Compound	Symmetry	Case	Theory	Remark	Result
La-Ni-Cu compound LaNi₃Cu₂	P6/mmm	-	DFT-PBEsol	-	phonon resistivity ρph perpendicular to c at T = 300 K 22.83 micro-ohm cm; phonon contribution to the c-axis resistivity at 300 K 11.46 micro-ohm cm; EPC constant λ 0.201; electronic mean free path ℓ at 300 K 8.791 nm
BaMg₃Te₄ (barium magnesium telluride)	P6₃/mmc	-	optB88-vdW	-	electron band mass 0.25 m0
InGa₂AlAs₄ (indium gallium aluminum arsenide)	I4̄	-	r²SCAN0	-	theoretical bandgap energy 2.3 eV
LuAl2N3	Imm2	-	DD-PBE0	-	theoretical bandgap energy 3.6 eV
K₂GeClBr₃	Immm	-	DFT-PBEsol	doubtful	orientationally averaged electronic relative permittivity εr,∞ 5.200; n_avg (long-wavelength limit, mean over directions) 2.280
Y-Pt-Al compound YPtAl	P6̄2m	-	DFT-PBEsol	-	ρ_calc 8.955 g cm⁻³; mean NN distance 2.747 Å; mean distance between the platinum site and the 9 closest atoms 2.817 Å
Sr2Au3Ge	R-3m	-	DFT-r2SCAN	-	V/N 23 Å³/atom
RbLi₂InBr₅Cl	P1	-	DFT (LDA)	-	theoretical lowest direct bandgap 2.766 eV
Al₂Si₂SO₅	Cm	-	DFT-HSE06	-	theoretical bandgap energy 5.8 eV
Pd3Ga2B	Pmm2	-	DFT-r2SCAN	-	V/N 14 Å³/atom
Au₂CuVTe₄ (gold copper vanadium telluride)	P4̄2m	-	DFT-PBEsol	-	theoretical bandgap energy 0.3 eV
Hg₂MnZnS₂Se₂	Cm	-	DFT-PBEsol	not the ground state	D(E) averaged from about 0.4 eV below to about 0.4 eV above EF 0.051 states/eV per atom; spin polarisation of the electronic states near the Fermi level 75.32 %; largest single-site spin moment (m_max) 4.184 μ_B; ΔE_mix vs. Cm HgZnSSe and Cm HgMnSSe -9.318 meV per atom
Co-Al compound Co₂Al₅	C2/m	-	rVV10	-	D(E) averaged from about 0.2 eV below to about 0.2 eV above EF 0.383 states/eV per atom
TaW₂CN₂	Cm	-	DFT-HSE06	-	V/N 10 Å³/atom
Lu₄Se₅S	P1̄	-	DFT-HSE06	-	theoretical bandgap energy 1.8 eV
BaPbF₆ (barium lead fluoride)	R3̄	+4.5% [11̄00]/[0001] shear strain	DFT-r2SCAN	-	lowest Γ-point phonon frequency excluding acoustic modes (imaginary reported as negative) 87.25 cm^-1; orientationally averaged electronic relative permittivity εr,∞ 2.586; n_avg (long-wavelength limit, mean over directions) 1.608